DFT results

We ran HSE06 with spin-orbit coupling on orthorhombic CsCu<sub>5</sub>Se<sub>3</sub> [No. 51] (plane: (0 1 0), donors: 4.5, acceptors: 4.5, bias: 0.3, permittivity: 10.8) and found that its computed excess of its least direct gap over that gap is 0.03 eV and its density-of-states mass of the n side's electrons is 0.54 mₑ. When orthorhombic Mg<sub>2</sub>SnSiN<sub>4</sub> [No. 31] (plane: (1 0 0), donors: 10, acceptors: 10, bias: 0.6, permittivity: 11.3) is calculated with HSE06 with spin-orbit coupling, the computed excess of its least direct gap over that gap is 0.00 eV and the density-of-states mass of the n side's electrons is 0.30 mₑ. We ran HSE06 with spin-orbit coupling on hexagonal AcN (actinium nitride) [No. 186] (donors: 5, acceptors: 5, bias: 0.97) and found that its computed excess of its least direct gap over that gap is 0.67 eV and its density-of-states mass of the n side's electrons is 0.27 mₑ. We ran r2SCAN with spin-orbit coupling on K2NiP2 [Cmcm] (plane: (0 0 1), donors: 5, acceptors: 5, bias: 0.3, permittivity: 12.7) and found that its computed excess of its least direct gap over that gap is 0.05 eV and its density-of-states mass of the n side's electrons is 5.00 mₑ.